Within HSE06, Ba2CoZnO2S2 (P3m1, #156) is found to have a largest local magnetic moment (spin contribution) of 2.317 μ_B.
Within r2SCAN, Al4SnGeTe2 (I-4, #82) (-1.2% uniaxial strain along [110]) (remark: doubtful) is found to have an effective mass of electrons of 0.23 m_e.
HgSc4As4Se (R3m, #160) was studied in BLYP (remark: doubtful), where its hole eff. mass (directional harmonic avg.) equals 2.616 m_e.
LiTiCoSn (F-43m, #216) (on the lattice of LiTiRhSn) was studied in PBEsol, where its K0 equals 86 GPa.
Au8Zn3 (C2/m, #12) was studied in PET-OMat-S (machine-learned potential), where its polycrystalline shear modulus in the Voigt-Reuss-Hill approximation equals 22.86 GPa, its E_VRH equals 64.44 GPa, its polycrystalline Poisson's ratio ν (Hill average) equals 0.409, its vL (polycrystal) equals 3.088 km/s, its polycrystalline transverse sound velocity equals 1.209 km/s and its Debye temperature ΘD from the average sound velocity equals 158.4 K.
Within LDA, Cd2SeTe (P4/nmm, #129) (+1.5% uniaxial strain along [100]) is found to have an electronic DOS in a window of about ±0.2 eV centered on the Fermi energy of 0.413 states/eV per atom.
CdZn3S3Se (P3m1) was studied in Stillinger-Weber (force field), where its volume equals 21.6 Å3/atom.
BaMgAg2Nb2O8 (P-3, #147) was studied in PBEsol, where its K0 equals 91 GPa.
TiGaBr6 (R-3, #148) was studied in rVV10, where its electronic DOS in a window of about ±0.2 eV centered on the Fermi energy equals 0.319 states/eV per atom.
Zr2HfS2Se4 (P3m1, #156) (-1.5% biaxial strain in the (0001) plane) was studied in rVV10, where its E_strain equals 5.051 meV/atom and its mean in-plane normal stress in the tension-positive convention equals -2.147 GPa.
Within PET-OMat-S (machine-learned potential), Nb2Pt2Se5Te3 (Pm) (remark: doubtful: it includes the strain energy of another functional's geometry) is found to have an enthalpy of formation of -0.47 eV per atom.
RaSnCl6 (R-3, #148) was studied in HSE06, where its theoretical minimum direct band gap equals 4.159 eV, its polycrystalline shear modulus in the Voigt-Reuss-Hill approximation equals 7.50 GPa, its E_VRH equals 19.53 GPa, its C11 equals 17.15 GPa, its C12 equals 9.70 GPa and its C13 equals 15.90 GPa.